First-principles data

* borosilicate glass with four B to 15 Si (modelled as Si30B8O72), reaction Si-O + H2O → Si-OH + H-O of one molecule with one Si-O bond, at one 1.62 Å bond picked as typical, with the attacked Si bonded to 4 O, and the leaving O to 2 Si at an angle of 136° to the bond, in the product: r2SCAN+rVV10 (remark: the glass is a bond-switching model) leaving-group distance d(Si–O_lg) at the attacked Si 2.61 angstrom, distance of the molecule's oxygen atom from the attacked silicon atom 1.63 angstrom, interatomic distance between the reacting molecule's O and the migrating H 3.41 angstrom, distance between the leaving O and the transferred H 0.96 angstrom
* 7 at.% F-doped silica glass (SiOF) modeled as Si36F8O68, reaction Si-O + H2 → Si-H + H-O of one molecule with one Si-O bond, after reaction at a typical 1.62 Å bond between the Si under attack (4 O neighbors) and the leaving O (2 Si neighbors, bond angle 150°): r2SCAN+rVV10 (remark: the glass is a bond-switching model) leaving-group distance d(Si–O_lg) at the attacked Si 2.96 angstrom, r(Si_attacked–H_mol) for the molecule's attacking atom 1.45 angstrom, attacking hydrogen–transferred hydrogen separation 3.23 angstrom, distance between the leaving O and the transferred H 0.97 angstrom
* a-SiO2 (1 OH per 6 Si, Si36O75H6 supercell), reaction Si-O + H2O → Si-OH + H-O of one molecule with one Si-O bond, post-reaction structure for one scissile bond (1.64 Å, chosen for a low TS), attacked Si center bound to 4 O, leaving-group O to 2 Si at 120° to the scissile bond: r2SCAN+rVV10 (remark: the glass is a bond-switching model) leaving-group distance d(Si–O_lg) at the attacked Si 3.05 angstrom, distance of the molecule's oxygen atom from the attacked silicon atom 1.62 angstrom, interatomic distance between the reacting molecule's O and the migrating H 1.66 angstrom, distance between the leaving O and the transferred H 0.98 angstrom
* borophosphosilicate glass (BPSG) with 3 B and 2 P atoms per 14 Si atoms (Si28B6P4O75 cell), reaction Si-O + H2O → Si-OH + H-O of one molecule with one Si-O bond, at one typical 1.62 Å bond of the attacked SiO4 unit, leaving O shared by 2 Si with a bond angle of 143°, transition-state values: r2SCAN+rVV10 (remark: the glass is a bond-switching model) leaving-group distance d(Si–O_lg) at the attacked Si 1.91 angstrom, distance of the molecule's oxygen atom from the attacked silicon atom 1.75 angstrom, interatomic distance between the reacting molecule's O and the migrating H 1.58 angstrom, distance between the leaving O and the transferred H 1.02 angstrom
* non-crystalline SiO2, reaction Si-O + NH3 → Si-NH2 + H-O of one molecule with one Si-O bond, single typical site, bond length 1.63 Å, target Si coordination: 4 O, leaving O coordination: 2 Si, bond angle at O: 126°, molecule alongside but not yet reacted: r2SCAN+rVV10 (remark: a learned potential made the glass; other bonds change too) leaving-group distance d(Si–O_lg) at the attacked Si 1.63 angstrom, distance of the molecule's nitrogen atom from the attacked silicon atom 3.70 angstrom, interatomic distance between the reacting molecule's N and the migrating H 1.01 angstrom, distance between the leaving O and the transferred H 2.10 angstrom
* non-crystalline Si2N2O, reaction Si-O + NH3 → Si-NH2 + H-O of one molecule with one Si-O bond, pre-reaction complex at one representative 1.64 Å Si–O bond, attacked Si coordinated by 1 O and 3 N, leaving O by 2 Si, Si–O–Si angle 114°: r2SCAN+rVV10 (remark: a learned potential made the glass; other bonds change too) leaving-group distance d(Si–O_lg) at the attacked Si 1.63 angstrom, distance of the molecule's nitrogen atom from the attacked silicon atom 3.00 angstrom, interatomic distance between the reacting molecule's N and the migrating H 1.03 angstrom, distance between the leaving O and the transferred H 2.37 angstrom
* non-crystalline Al2SiO5, reaction Si-O + H2O → Si-OH + H-O of one molecule with one Si-O bond, at one 1.57 Å bond picked for a low transition state, with the attacked Si bonded to 4 O, and the leaving O to 1 Si and 1 Al at an angle of 147° to the bond, in the product: r2SCAN+rVV10 (remark: a learned potential made the glass; other bonds change too; the attacked bond doesn't fully break) leaving-group distance d(Si–O_lg) at the attacked Si 1.69 angstrom, distance of the molecule's oxygen atom from the attacked silicon atom 1.90 angstrom, interatomic distance between the reacting molecule's O and the migrating H 2.67 angstrom, distance between the leaving O and the transferred H 1.01 angstrom
* non-crystalline Hf2Si2O5N2, reaction Si-O + H2O → Si-OH + H-O of one molecule with one Si-O bond, at one 1.7 Å bond picked as typical, with the attacked Si bonded to 3 O and 1 N, and the leaving O to 2 Si and 1 Hf at angles of 121° and 127° to the bond, with the molecule beside it, before it reacts: r2SCAN+rVV10 (remark: a learned potential made the glass; other bonds change too) leaving-group distance d(Si–O_lg) at the attacked Si 1.72 angstrom, distance of the molecule's oxygen atom from the attacked silicon atom 3.37 angstrom, interatomic distance between the reacting molecule's O and the migrating H 0.98 angstrom, distance between the leaving O and the transferred H 2.65 angstrom